DFT results

formula, case, theory, remark, quadrupole coupling C_Q of ¹⁷O [MHz]
amorphous InGaZnO4 generated with a cooling rate of 270 K/ps, "O atom (bonded to 2 In and 2 Ga; 3.47 Å from the defect) at interstitial H (charge -1; as a hydroxyl; nearest metals Ga at 2.4 Å, In at 2.6 Å, In at 2.6 Å, Zn at 3.0 Å and Ga at 3.2 Å)", LAK on r²SCAN geometries, "such values missed their lab check; a learned potential made the glass; it may ionize in a larger cell; metals trap two of the electrons, and in HSE06 such forms are almost never as stable as charge +1; includes a lasting rearrangement of the glass; the sign means little, as η is near 1", -2.57